Computed values

HSE run on FePt3Ni2 in Cmmm (remark: doubtful: the cells may be in different spin or electronic states, so their differences needn't come from the stated change) finished: electronic DOS in a window of about ±0.4 eV centered on the Fermi energy = 0.323 states/eV per atom, near-EF spin polarization = -28.98 %, maximum local spin moment = 3.679 μB
r2SCAN+rVV10 run on hexagonal HgO, mercury-site iridium (Ir(Hg)), 1 in every 12 substituted (remark: doubtful) finished: lattice parameter a = 3.606 Å, lattice constant c = 8.716 Å, average nearest-neighbor distance at the 2-coordinate dopant site = 1.954 Å, atomic volume change ΔΩ/Ω0 = -0.526 %
r²SCAN run on orthorhombic NiGe in Pnma, (010) surface, 3.4 Å film finished: electronic DOS in a window of about ±0.4 eV centered on the Fermi energy = 0.681 states/eV per atom
HISS+SOC run on Ag2HgGeS3Se(010) in #8, 4.0 Å thick layer finished: E_vac − E_CBM = 3.63 eV